First-principles data

Compound, Symmetry, Case, Theory, Remark, Result
gaseous Co(CO)(NO)(SMe2), -, name: carbonyl(dimethyl sulfide)(nitrosyl)cobalt, ωB97M-V//ωB97X-D3(BJ), not checked against measurements; spin-contaminated, IE_v 6.80 eV; adiabatic ionisation energy 6.48 eV; adiabatic electron affinity EA_ad 0.54 eV
Ta(C₂H₄)(CH₃)₃Cl(ads) on Al₃Ta(110) with Al termination, -, -, rev-vdW-DF2, -, Ta–H bond distance in the adsorbate 2.23 Å; Ta–Cl bond distance in the adsorbate 2.63 Å
clean TiN(100), -, "reaction MoO2Cl2 → MoO2Cl2* (between the inhibitors) at a full inhibitor layer of benzotriazole (bound by benzotriazole → C6H4N3* + ½ H2; 5.0 per nm²), less one molecule per cell,, lateral cell area: 1.78 nm²", optB88-vdW//r2SCAN+rVV10, not checked against measurements; its electronic state is in doubt; the top may be a constrained point on the way into the layer, reaction barrier from the adsorbed state 1.09 eV
"diamond(111), with one H on each top C atom", -, "band of the C-H stretch of CH bonded to three C (4 modes per cell) at the reacting site before the step C-H* + SiMe3(NMe2) → C-SiMe3* + HNMe2, 0.9 nm² cell", rev-vdW-DF2, -, avg. bond length (stretching bonds) 1.115 Å
amorphous Ga-Zn oxide (Ga:Zn = 1:5), -, "O atom (bonded to 4 Zn; 2.99 Å from the defect) at an O vacancy holding one H (charge -1; as H on metal; the missing O was bonded to 1 Ga and 2 Zn; nearest metals Zn at 1.8 Å, Zn at 2.1 Å, Zn at 2.7 Å, Zn at 2.7 Å and Ga at 2.9 Å)", DFT (r2SCAN), "such values missed their lab check; a learned potential made the glass; metals trap two of the electrons, and in HSE06 such forms are almost never as stable as charge +1", ¹⁷O quadrupolar coupling constant C_Q -1.59 MHz; η (EFG) 0.78
the gas-phase dissociative ionization e⁻ + EtCOMe → CH3CH2CO + CH3⁺ + 2 e⁻, -, parent molecule: 2-butanone, ωB97M-V//ωB97X-D3(BJ), -, 0 K thermochemical limit for the reaction 13.33 eV
Ge, Fd-3m, "under a constant hydrostatic tension of 2 GPa, in tension along [100], other stresses relaxed, stress and strain counted from the hydrostatic state", DFT (r2SCAN), -, volume strain ε_V in tension at ε = 1% 0.5 %; volume strain ε_V in tension at ε = 2.5% 1.4 %; volume strain ε_V in tension at ε = 5% 2.9 %; volume strain ε_V in tension at ε = 7.5% 4.5 %; volume strain ε_V in tension at ε = 10% 6.4 %; volume strain ε_V in tension at ε = 12.5% 8.3 %
"NiAl (CsCl prototype), Σ3 (112)[11̄0] symmetric tilt grain boundary, Ta on Al site", -, one impurity atom per 0.80 nm², DFT (r2SCAN), not checked against measurements, "Rice-Wang strengthening energy per solute atom (positive = strengthening, negative = embrittling), solute in its most stable site on either fracture surface -0.32 eV; work of separation with solute minus that without, per area (solute at the most stable site of either fracture surface) -0.06 J/m2; solute segregation energy to the free surface of NiAl, substitutional bulk reference, most favourable site on either fracture surface (negative favours segregation) -0.39 eV"
Rh(C₂H₅)* ⟶ Rh* + C₂H₅* dissociation on the mixed Al/Rh-terminated (110) facet of RhAl, -, -, rev-vdW-DF2, -, "TS Rh···C distance (bond cleavage) 2.31 Å; rigid-slab imaginary frequency at the first-order saddle point, given as a positive number 241 cm⁻¹; Bader charge on the adsorbate in the transition state (net) -1.05 e; ZPE correction to E_a,fwd -0.05 eV"
MoOBr₂* → MoBr₂* + O* on Mo(110), -, -, r2SCAN+rVV10//rev-vdW-DF2, this method puts whole depositions too far uphill, "reaction energy relative to isolated adsorbed species, without coadsorbate interactions -0.61 eV"
silicon (100)-(2×1) with a single hydrogen on each dimer atom, -, "etch step (*Si)2(*SiH)SiH + HCl(g) → (*Si)2(*SiH)SiCl + H2(g) (HCl replacing H), lateral cell area of 1.18 nm²", transition-state theory on r2SCAN+rVV10, this method missed its lab check on barriers, "log10(rate/s⁻¹) per free site, from the gas at 1 Torr and 25 °C -14.6; log10(rate/s⁻¹) per free site, from the gas at 1 Torr and 250 °C -6.9; log10(rate/s⁻¹) per free site, from the gas at 1 Torr and 600 °C -2.6; log10 of the rate constant (s⁻¹) from the adsorbed state at 25 °C -7.9; log10 of the rate constant (s⁻¹) from the adsorbed state at 250 °C 0.7"
"fluorinated β-Ga₂O₃(010) (rearranged, terminal + bridging F) with 4.4 HF/nm² adsorbed", -, "removal of one surface atom as H2O(g), lateral cell area of 1.37 nm²", HSE06//r2SCAN+rVV10, "not checked against measurements; a rebuilt layer, which a real surface needn't reach; an upper bound", "lowest removal energy found among the sites, with any ligands supplied by the surface 1.53 eV"
gaseous Co(SiCl3)(CO)4⁻, -, "doublet, anion of: tetracarbonyl(trichlorosilyl)cobalt", ωB97X-D3(BJ), -, Co-Si internuclear distance 2.237 Å; minimum Co–C distance between central atom and ligand 1.779 Å; longest Co–C distance from the central atom to a ligand 2.082 Å; smallest ∠(C–Co–C) 89 °; max. bond angle C-Co-C 120 °; smallest angle subtended at cobalt by its carbon and silicon neighbours 88 °
reaction H2* → 2 H* on Si-terminated tetragonal MoSi2(112) precovered with 14.5 O per nm², -, simulation cell of 1.24 nm² in the surface plane, optB88-vdW//rev-vdW-DF2, the same calculation in rev-vdW-DF2 missed its lab check on clean surfaces' barriers; the layer has a lower arrangement that the search missed; the surface itself rearranges; may include a further rebuilding of the surface, "E_a,app (from the gas-phase reactant) 0.92 eV"
fourth transition state in the aqueous cleavage of the Sc-O bond of Sc(OH)2(H2O)-OSc(OH)2(H2O) (a cluster model of Sc2O3) by HF2⁻, -, "3 further explicit waters, etchant at 1 mol/L, a path on which the metal first binds the new group; at this point: Sc-O breaks", ωB97M-V/SMD//B3LYP-D4, -, Wiberg bond index of the Sc–O bond to the leaving group 0.07; partial charge on the central Sc from IAO population analysis 1.42 e; leaving O atom charge (IAO) -0.71 e
gas-phase dissociative attachment (e + RhF(NH₂) → NH₂⁻ + RhF), -, -, r2SCAN-D4//ωB97X-D3(BJ), not checked against measurements; a ground state's spin is unsure; an electronic state is unsure, 0 K thermochemical limit for the reaction 2.43 eV
O₃(ads) → O₂(ads) + O(ads) on Ru(0001) at an O precoverage of 9.8 nm⁻², -, simulation cell of 1.02 nm² in the surface plane, r2SCAN+rVV10//rev-vdW-DF2, the same calculation in rev-vdW-DF2 missed its lab check on clean surfaces' barriers; no saddle was found on the path, "height of the proposed path's energy maximum above the individually adsorbed products 2.31 eV; maximum energy along the proposed reaction path, relative to the gas-phase reactant -3.03 eV"
zinc-blende ZnTe, -, "H_Te, under the most favourable growth conditions for the dopant, Δμ_H = -0.71 eV and Δμ_Te = -1.07 eV relative to the elemental phases", r2SCAN+rVV10 with HSE06 band edges, an unsure finite-size correction; not checked against measurements, "formation energy (charge -3, Fermi level at VBM) 8.38 eV"
interstitial Sb in amorphous InGaZnO₄, -, "+5 charge state, Fermi level at the middle of the gap, averaged over supercells using the most stable site in each", DD-PBE0 on r2SCAN geometries, not checked against measurements; a learned potential made the glass, E_sol (ref. free Sb atom) -5.61 eV
Hhfac adsorbed on Rh(211), -, Hhfac: hexafluoroacetylacetone (enol), optB88-vdW//rev-vdW-DF2, the same calculation in rev-vdW-DF2 missed its lab check on binding energies, "ΔG_ads (harmonic approximation, 200 °C, 10 Pa) -0.78 eV; ΔG_ads (harmonic approximation, 300 °C, 10 Pa) -0.47 eV; ΔG_ads (harmonic approximation, 400 °C, 10 Pa) -0.18 eV"
gaseous SnCl2(SMe2), -, name: dichloro(dimethyl sulfide)tin, B2GP-PLYP-D3(BJ)//ωB97X-D3(BJ), not checked against measurements, IE_v 8.91 eV; adiabatic ionisation energy 8.51 eV; adiabatic electron affinity EA_ad (anion fragments into a weakly bound complex) 0.99 eV; vertical detachment energy of the anion (weakly bound fragments) 1.96 eV
hexagonal CdS, -, La_Cd, DD-RSH-CAM + a hydrogenic model with r2SCAN's band mass, less sure for a partly filled d or f shell; this method missed its lab check, transition level ε(0/+1) measured from the VBM 2.78 eV; transition level ε(0/+1) measured down from the CBM 0.03 eV
gas-phase abstraction reaction of RuCl₄ with SiH₃ to give RuCl₃ and SiH₃Cl, -, -, ωB97M-V//ωB97X-D3(BJ), this method missed its lab check on activation energies; a ground state's spin is unsure, 298 K activation enthalpy for the doublet channel measured from the separated-reactant asymptote -0.3 kJ/mol
wurtzite-structure AlN containing 12.5 at.% magnesium and 12.5 at.% zirconium relative to total cations, -, "no applied stress, one SQS realization with cell contents Al₃₆Mg₆Zr₆N₄₈", hybrid DFT (HSE06), -, ε_⊥(0) relative to c at fixed strain 8.90; static dielectric tensor component ε_33 at fixed strain 12.81